Simulation summary

We ran PBE+D3(BJ) on intermetallic Ag<sub>3</sub>Zn<sub>3</sub>Sn<sub>2</sub> (Pmm2, orthorhombic) (remark: doubtful) and found that its mean density of states in a window of roughly ±0.2 eV centred on E<sub>F</sub> is 0.336 states/eV per atom.

We ran SevenNet-0 (machine-learned potential) on HfSnSi2O8 (I-4) (remark: without LO-TO splitting) and found that its highest phonon wavenumber at q = 0 (without LO–TO splitting) is 852 cm-1.

We ran LDA on TiMoAgCu2 (I4mm) and found that its theoretical electronic band gap is 0.00 eV.

We ran PET-OMat-S (machine-learned potential) on AlAsO4 (P3121) (-0.8% uniaxial strain along [0001]) and found that its total energy per atom referenced to zero strain is 0.193 meV atom⁻¹ and its uniaxial stress (tension positive) is -0.552 GPa.